Computed values

When a surface O atom (bonded to Si, and to Hf of the adsorbate; 0.4 Å below the adsorbate-free surface's top heavy atom) beside the adsorbed product of the step O-Hf(NEt2)3* + H → O-Hf(NEt2)2(NEtCHMe)* + H2 (earlier: Hf(NEt2)4 binds at O-H and loses NEt2 as HNEt2) on OH-terminated α-cristobalite SiO2(101) bearing 4.9 single Si–OH groups per square nanometer (coverage 0.61 per nm²) is calculated with r2SCAN on r2SCAN+rVV10 geometries (remark: the product may have lower forms), the ground-state QTAIM charge of O is -1.49 e and the final-state Bader charge of O, including the core-hole charge is -0.85 e.
When polar Pca2₁ HfO2 containing La on 6.25% of cation sites together with compensating O-site vacancies on 1.56% of O sites ((111) film at -1% biaxial strain, one quasi-random Hf30La2O63 cell) is calculated with r2SCAN+rVV10 (remark: not checked against measurements), the lattice constant a is 5.238 Å, the lattice parameter b is 5.027 Å and the unit-cell parameter c is 5.082 Å.